Compound, Case, Functional, Remark, Result
bare Cu(111), "C atom (in C2H5; bonded to 2 H and C, and to 3 Cu of the surface) of the adsorbed product of the step ZnEt* → Zn* + Et* (earlier: ZnEt2 dissociates at its bond to Et), coverage 1.14 per nm²", r2SCAN on r2SCAN+rVV10 geometries, the product may have lower forms, "net Bader charge of the carbon atom in the ground state -0.34 e; Bader charge on C in the core-hole state, including the charge of the hole -1.12 e; ΔN_Bader of the adsorbate (core-hole state minus ground state, overestimates charge transfer) 0.72"
N_O substitutional defect near the Al2O3/GaN(0001) interface, "a-Al2O3/GaN(0001) (Ga face) interface 1, site in the a-Al2O3 1.1 Å from the interface, 2 Al + 1 Ga neighbours", DFT-HSE06, one site in one model; its depth differs with its charge, "total spin magnetic moment (q = +1) 0.00 μ_B; nearest-neighbor distance of the N atom, to O, charge state +1 1.526 Å; IAO partial charge on N (charge state +1) -0.67 e"
amorphous indium gallium zinc oxide with an atomic ratio of In:Ga:Zn = 1:1:2, "H atom (neighbours Ga at 1.66 Å (which has 4 O), In at 1.87 Å (5 O); nearest O at 2.34 and 2.43 Å) at interstitial H (charge -1; as H on metal; nearest metals Ga at 1.7 Å, In at 1.9 Å, Zn at 2.8 Å, Zn at 2.9 Å and Zn at 3.2 Å)", HSE06 on r2SCAN geometries, "such values missed their lab check, which had only other elements; a learned potential made the glass; usually not the lowest form at this charge", C_Q (e²qQ/h) of ²H 0.094 MHz; ηQ 0.05
dissociation of adsorbed NH3 into adsorbed NH2 and H on CO-precovered Ir(111) (7.8 CO per nm²), periodic surface cell of 1.03 square nanometres, RPBE//rev-vdW-DF2, "not checked against measurements; the layer rearranges into a higher form than its reference, and a lower one may exist", ΔE of reaction with adsorbates at infinite separation 0.54 eV